Simulation summary

[HSE06] In3As2Sb(110) surface (Cmc21), film thickness 13.0 Å: electron affinity (EA) = 3.97 eV
[WC] ordered AgCl0.5Br0.5(010) surface (Fmm2), film thickness 17.7 Å: electron affinity (EA) = 4.45 eV
[r²SCAN] Cd5S4Se (R-3m), (11-20) surface, 3.8 Å film: electron affinity (EA) = 4.19 eV
[LDA] sodium thallium bromide Na3Tl2Br5 (C2/m), (100) surface plane, film thickness 18.9 Å: electron affinity (EA) = 3.21 eV